Calculated properties

HSEsol run on YSc2Pd3 (space group P4/mmm), (110) surface, 7.1 Å film finished: theoretical energy band gap = 0.00 eV
r2SCAN+rVV10 run on TaOI₂ (space group No. 12) finished: theoretical energy band gap = 1.14 eV
TASK run on Re₄FeSi₃ (space group No. 140) finished: theoretical energy band gap = 0.00 eV
r2SCAN+SOC run on SrAuAl₆ (space group No. 123) finished: theoretical energy band gap = 0.00 eV
optPBE-vdW run on Ti4CoCu3 (space group I4mm) finished: theoretical energy band gap = 0.00 eV
hybrid DFT (HSE06) run on Pt₆Ga₈Si (space group No. 148), (101̄1) face, 11.7-Å-thick slab finished: theoretical energy band gap = 0.00 eV
DFT-PBEsol run on barium aluminum oxide (space group No. 5) finished: theoretical energy band gap = 3.94 eV; vs experiment: BaAl2O4 (P63): band gap 5.8 eV (approximate)
HSEsol run on potassium chromium disulfide (space group No. 164) finished: theoretical energy band gap = 2.29 eV
hybrid DFT (HSE06) run on Ba2CaS3 (space group Immm) finished: theoretical energy band gap = 3.15 eV
PBEsol+DMFT run on MnFeGe (space group No. 59), (0 1 0) face, 3.8-Å-thick slab finished: theoretical energy band gap = 0.00 eV
hybrid DFT (HSE06) run on Hf₅Co₄Pd (space group No. 123), (1 0 1) face, 9.2-Å-thick slab finished: theoretical energy band gap = 0.00 eV
HSE06+D3(BJ) run on VSnS₄ (space group No. 13), nanosheet, 1-layer slab finished: theoretical energy band gap = 1.16 eV